Formula, Case, Theory, Remark, Initial-state In 1s core-level shift (CLS) from the mean In binding energy in the defect-free film [eV], Initial-state ΔBE(In 1s) vs. the same atom without the defect [eV]
amorphous In-Ga-O with In:Ga = 2:1, "In atom (bonded to 6 O; 3.38 Å from the defect) at interstitial H (charge +1; as a hydroxyl; nearest metals Ga at 2.3 Å, In at 2.4 Å, Ga at 2.6 Å, In at 3.0 Å and In at 3.4 Å)", DFT (r2SCAN), "not checked against measurements; a learned potential made the glass; without the cell's charged background, about 0.2 eV higher per unit of positive charge; with the core hole its sign may differ", -0.09, 0.00
amorphous In-Zn-O with In:Zn = 2:1, "In atom (bonded to 6 O; 3.00 Å from the defect) at an O vacancy holding two H (charge +2; as one H on metal and a hydroxyl; the missing O was bonded to 4 In; nearest metals In at 1.9 Å, In at 2.0 Å, In at 2.4 Å, In at 2.6 Å and In at 3.3 Å)", DFT (r2SCAN), "not checked against measurements; a learned potential made the glass; includes a lasting rearrangement of the glass; without the cell's charged background, about 0.2 eV higher per unit of positive charge; with the core hole its sign may differ", 0.25, 0.03
amorphous In-Zn-O with In:Zn = 1:1, "In atom (bonded to 5 O; 3.98 Å from the defect) at interstitial H (charge -1; as H on metal; nearest metals Zn at 1.7 Å, Zn at 1.8 Å, Zn at 2.8 Å, Zn at 3.1 Å and In at 3.5 Å)", DFT (r2SCAN), "not checked against measurements; a learned potential made the glass; usually not the lowest form at this charge; without the cell's charged background, about 0.2 eV higher per unit of positive charge; with the core hole its sign may differ", 0.11, -0.10
amorphous indium gallium zinc oxide with an atomic ratio of In:Ga:Zn = 3:1:1, "In atom (bonded to 6 O; to 5 O without the defect; 3.77 Å from the defect) at an O vacancy holding one H (charge -1; as H on metal; the missing O was bonded to 2 In and 2 Zn; nearest metals Zn at 1.7 Å, In at 2.2 Å, Zn at 2.3 Å, In at 2.6 Å and Zn at 3.7 Å)", DFT (r2SCAN), "not checked against measurements; a learned potential made the glass; it may ionize in a larger cell; metals trap two of the electrons, and in HSE06 such forms are almost never as stable as charge +1; without the cell's charged background, about 0.2 eV higher per unit of positive charge; with the core hole its sign may differ", 0.07, 0.10
amorphous In-Ga-O with In:Ga = 3:1, "In atom (bonded to 5 O and 1 H; to 5 O without the defect; 2.31 Å from the defect) at an O vacancy with one H 2.6 Å away (charge -1; as H on metal; the missing O was bonded to 3 In; the metals nearest to the vacant site are In at 1.6 Å, In at 2.2 Å, In at 2.5 Å, In at 2.8 Å and Ga at 3.0 Å)", DFT (r2SCAN), "not checked against measurements; a learned potential made the glass; it may ionize in a larger cell; metals trap two of the electrons, and in HSE06 such forms are almost never as stable as charge +1; without the cell's charged background, about 0.2 eV higher per unit of positive charge; with the core hole its sign may differ", -0.12, -0.09
amorphous In-Zn oxide (In:Zn = 5:1), "In atom (bonded to 5 O; 3.44 Å from the defect) at an O vacancy (charge +2; the missing O was bonded to 3 In; nearest metals In at 2.5 Å, In at 2.6 Å, In at 2.6 Å, In at 3.4 Å and In at 3.4 Å)", DFT (r2SCAN), "not checked against measurements; a learned potential made the glass; without the cell's charged background, about 0.2 eV higher per unit of positive charge; with the core hole its sign may differ", 0.01, 0.12
amorphous indium gallium zinc oxide with an atomic ratio of In:Ga:Zn = 10:1:1, "In atom (neighbours O at 2.06, 2.16, 2.19 and 2.25 Å; H at 1.76 Å; nearest metal Zn at 3.12 Å; 1.76 Å from the defect) at interstitial H (charge -1; as H on metal; nearest metals In at 1.8 Å, In at 2.8 Å, Zn at 2.9 Å, Ga at 3.2 Å and In at 3.2 Å)", DFT (r2SCAN), "not checked against measurements; a learned potential made the glass; usually not the lowest form at this charge; includes a lasting rearrangement of the glass; without the cell's charged background, about 0.2 eV higher per unit of positive charge; with the core hole its sign may differ", 0.13, -0.10
amorphous indium gallium zinc oxide with an atomic ratio of In:Ga:Zn = 4:1:1, "In atom (bonded to 5 O and 1 H; to 6 O without the defect; 1.97 Å from the defect) at an O vacancy with one H 3.7 Å away (charge -1; as H on metal; the missing O was bonded to 4 In; the metals nearest to the vacant site are Ga at 1.7 Å, In at 1.7 Å, In at 1.8 Å, In at 3.2 Å and Zn at 3.6 Å)", DFT (r2SCAN), "not checked against measurements; a learned potential made the glass; it may ionize in a larger cell; metals trap two of the electrons, and in HSE06 such forms are almost never as stable as charge +1; without the cell's charged background, about 0.2 eV higher per unit of positive charge; with the core hole its sign may differ", 0.21, 0.07